First-principles data

We ran r2SCAN meta-GGA on interstitial F in ZrO2 [P42/nmc] and found that its distance between F and its nearest neighbor Zr in the +3 charge state is 2.08 Å.